Simulation summary

PBEsol ΔSCF on r2SCAN+rVV10 geometries run on bare monoclinic HfO2(001), C atom (bonded to 2 H and C, and to O of the surface) of intact adsorbed C2H4, coverage 0.95 per nm² (remark: not checked against measurements; the surface is metastable, as it has a lower form; a bond of the surface opens) finished: C 1s BE shift (reference: C attached to C and 2 H in C2H4 vapor) = 0.47 eV
HSE06 ΔSCF on r2SCAN+rVV10 geometries run on adsorbate-free 4H-SiC(11-20) surface, Si atom (in SiH3; bonded to 3 H, and to C of the surface) of reacted SiH4 (split into SiH3 (on C) and H (on Si)), 0.93 nm⁻² coverage (remark: its lab check passed, but had no case like this; other products may be lower) finished: Si 2p3/2 BE (vs. E_vac of the adsorbate-free surface, one-point calibration to experiment) = 106.59 eV, ΔBE(Si 2p3/2) vs. the substrate peak = 1.03 eV
RPBE at r2SCAN's lattice run on CuAu-I ordered In0.5Ga0.5As [P-4m2, #115], complex formed by Sn on the In site and the H interstitial (Sn_In–H_i), In and Ga in alternate (001) planes (the real alloy is mostly random), charge 0, Cs symmetry, local vibrational mode: the 2nd highest of 3, a bend or wag of H across its bond to Sn finished: harmonic vibrational frequency (64-site supercell, single k-point) = 722 1/cm
DD-r2SCAN run on monoclinic ZrO2 [P21/c], C on O's site next to La on Zr's site, in its lowest form at each charge (remark: not checked against measurements) finished: transition level ε(0/-1) measured from the VBM = 3.69 eV, pressure dependence of the (0/-1) level above EV, d(ET − EV)/dP = -11 meV/GPa, d(EC − ET)/dp, 0/-1 level = 13 meV/GPa
r2SCAN+rVV10 run on low-density a-SiO2, reaction Si-O + HCl → Si-Cl + H-O of one molecule with one Si-O bond, single typical site: bond length 1.63 Å, Si under attack with 4 O neighbors, departing O with 2 Si neighbors and a bond angle of 127° (remark: this method missed its lab check on reaction energies; the glass is a bond-switching model) finished: ΔG of reaction at 25 °C, 1 bar per gas = 1.65 eV, ΔG of reaction at 400 °C, 1 bar per gas = 2.20 eV, ΔG of reaction at 900 °C, 1 bar per gas = 2.89 eV
r2SCAN meta-GGA run on molybdenum [Im-3m, #229], complex of an interstitial C atom and a substitutional Cl_Mo defect, 108-site cell, 3.83 Å separation, no common host neighbours, C with 6 Mo neighbours finished: offset Δr(Cl) from the lattice site = 0.42 angstrom
rev-vdW-DF2 run on CH3CH2O adsorbed on Ru(0001) precovered with 9.8 CO per nm², 1.02 nm² cell finished: nearest surface Ru distance from adsorbate O = 2.12 angstrom, length of the longest C-H bond within the adsorbed species = 1.11 angstrom, C–C bond length in the adsorbate = 1.53 angstrom, d(C–O) in the adsorbate = 1.47 angstrom
r2SCAN on HSE06 geometries run on zinc oxide, complex formed by Li on the Zn site and Li on the Zn site (Li_Zn–Li_Zn), charge -1, spin 1/2, about C1 symmetry, nucleus: O with 3 Zn at 1.93 to 1.94 Å and 1 Li at 1.95 Å, 3.0 Å from the atom with the most spin finished: e²qQ/h for ¹⁷O = 2.29 MHz, spin-up minus spin-down electron count in the atom's Voronoi cell = 0.056 electrons
r2SCAN ΔSCF run on amorphous InZnO_x (In/Zn = 1/5), Zn atom (neighbours O at 1.92, 1.94 and 1.95 Å; H at 1.71 Å; nearest metal Zn at 2.92 Å; 1.71 Å from the defect) at interstitial H (charge -1; as H on metal; nearest metals Zn at 1.7 Å, Zn at 1.7 Å, Zn at 1.7 Å, Zn at 3.3 Å and Zn at 3.4 Å) (remark: not checked against measurements; a learned potential made the glass; usually not the lowest form at this charge; without the cell's charged background, about 0.2 eV higher per unit of positive charge) finished: ΔBE(Zn 2p) relative to the Zn mean in the defect-free film = -0.29 eV
r2SCAN on HSE06 geometries run on alpha-alumina, Cr on the Al site (Cr_Al), charge -2, spin 5/2, about C3 symmetry, nucleus: Cr with 3 O at 2.01 Å, part of the defect and with the most spin (remark: transition-metal guests' couplings missed their lab check; the orbital term is left out, and may be large; in a test radical the isotropic part was over 25% off the all-electron value) finished: ⁵³Cr isotropic HFCC a_iso = 8.33 MHz, chromium-53 anisotropic hyperfine coupling T (A∥ = a_iso + 2T) = 1.21 MHz
rev-vdW-DF2 run on Ti(C6H6)2(ads) → Ti(C6H6)(ads) + C6H6(ads) on Si-terminated TiSi2(111) (C54 phase) precovered with 8.8×10¹⁴ Cl atoms/cm², A = 1.82 nm² (remark: this method missed its lab check on clean surfaces' barriers; the surface itself rearranges; an adsorbed state may be short-lived; the layer has a lower arrangement that the search missed; the barrier may be far too high, as the path may not begin at the reactant's lowest pose; the layer rearranges into a higher form than its reference, and a lower one may exist; may include a further rebuilding of the surface; DFT didn't follow the whole path) finished: ETS − EIS, with the adsorbed reactant as initial state = 0.44 eV
r2SCAN+rVV10 run on SiH3(NMe2) adsorbed on bare RuO2(110), coverage 0.85 per nm², intact (remark: the slab's magnetism is unchecked; the slab's magnetism is probably much exaggerated; at best metastable, as a reacted form is lower in r2SCAN+rVV10) finished: adsorption-induced deformation energy of the surface = 0.28 eV, ΔE_def of the adsorbate = 0.37 eV, interaction energy of the strained adsorbate and surface in the distortion/interaction analysis = -2.52 eV, nonlocal vdW term of the adsorption energy = -0.57 eV